DFT results

optB88-vdW//r2SCAN+rVV10 run on amorphous SiO2 surface with an OH density of 4.1 nm⁻², reaction [C2H3O2]* + HfCp2Cl2 → Cl* + [C2H3O2]Hf(C5H5)2Cl (HfCp2Cl2 = dichlorobis(cyclopentadienyl)hafnium) at a full inhibitor layer of acetic acid (bound by AcOH + OH* → C2H3O2* + H2O; 3.4 per nm²), 1.45 nm² cell (remark: not checked against measurements; one patch of a glass that a learned potential made; the slab has a lower form) finished: reaction energy (from the separated reactants to the separated products) = 0.44 eV
r2SCAN+rVV10//rev-vdW-DF2 run on surface reaction cyclo[CH(CH2CH3)CH2CH2CH2CH2CH2](ads) → cyclo[C(CH2CH3)CH2CH2CH2CH2CH2](ads) + H(ads) on Ru(0001) (remark: not checked against measurements) finished: reaction energy (each species adsorbed separately) = -0.02 eV
r2SCAN+rVV10//rev-vdW-DF2 run on MoO2Br2* + B* -> MoO2Br* + BBr* on Mo (110) (remark: this method puts whole depositions too far uphill) finished: reaction energy (each species adsorbed separately) = 0.77 eV
rev-vdW-DF2//r2SCAN+rVV10 run on Si(100)-(2×1) with two Cl per dimer, one on each dimer atom, reaction Cl* + PH3 → PH2* + HCl, 1.18 nm² cell (remark: not checked against measurements) finished: reaction energy (from the separated reactants to the separated products) = 0.42 eV